DFT results

We ran transition-state theory on optB88-vdW//r²SCAN+rVV10 (no better than guessing on published processes) on the initial uptake of SiH3Cl with no inhibitor on Si₀.₅Ge₀.₅(100)-(2×1) with two H per dimer, one on each atom, compared with amorphous SiO₂ at 4.1 OH per nm² (P_prec = 10 Pa) (remark: r2SCAN+rVV10 missed its lab check on sticking probabilities; first steps on ideal surfaces, not a film's selectivity; one patch of a glass that a learned potential made; the slab has a lower form; this approach missed its lab check on selectivity) and found that its log₁₀ of the ratio of uptake rates, H-terminated SiGe to SiO₂, at 400 °C is -4.2, its log₁₀ of the ratio of uptake rates, H-terminated SiGe to SiO₂, at 500 °C is -3.5 and its log₁₀ of the ratio of uptake rates, H-terminated SiGe to SiO₂, at 600 °C is -2.9.